Within DFT (PBEsol), CsRbCd2P2 [P4mm, no. 99] (remark: doubtful) is found to have a total (electronic + ionic) dielectric constant of 16.6.